r²SCAN gives a neutral silicon monovacancy (VSi) in dysprosium rhodium silicide (DyRh2Si2) in I4/mmm (Si-rich) a ΔE$_{f}$ of 3.29 eV.
r²SCAN gives a neutral Hf vacancy in Hf7ZrO16 in P1 (site 1a at 0.05 0.55 0.07, Hf-rich) a ΔE$_{f}$ of 15.89 eV.
r2SCAN+rVV10 predicts that a neutral selenium vacancy defect (Vac$_{Se}$) in SnCdAg$_{2}$Se$_{2}$S$_{2}$ in Fmm2, orthorhombic (in the selenium-rich limit) has a ΔE$_{f}$ of 1.58 eV.
r²SCAN gives a neutral barium vacancy defect (Vac$_{Ba}$) in Ba$_{3}$Ge$_{2}$B$_{6}$O$_{16}$ in P$\bar{1}$, triclinic (under Ba-rich growth conditions, 1a site at x = 0, y = 0, z = 0) a ΔE$_{f}$ of 10.65 eV.